According to r²SCAN, Ta3Mo2Os in No. 164 has a volume of 16 Å³ per atom.
According to r²SCAN, NaCuIn4 in No. 63 has a volume of 23 Å³ per atom.
At the r²SCAN level, the (113) surface of Ti3NiSi3 in No. 12 (no spin) shows a work function φ of 4.6 eV.
At the r²SCAN+rVV10 level, Pb5Te4Se in No. 139 shows a formation enthalpy of -0.5 eV/atom.
According to HSE, SrLu2O4 in Pnma has a theoretical band gap E_g of 5.3 eV.
At the r²SCAN level, Ta3AlC in No. 63 shows a magnetic moment per atom of 0.0 Bohr magnetons per atom.
According to a search for hops corrected in HSE06 (with a learned potential, which alone relaxed some or all structures), SrLaMnTaO6 in No. 7 has a 3D migration barrier of interstitial H (HSE06) of 0.649 eV.
According to the study of doping limits (r²SCAN+rVV10, against HSE06's band edges), ScNbNi2Sn2 in No. 160 has a depth of the n-type pinning level below the bottom of the conduction band of -0.29 eV and a lowest Fermi level attainable by p-type doping, referenced to the VBM of -0.05 eV.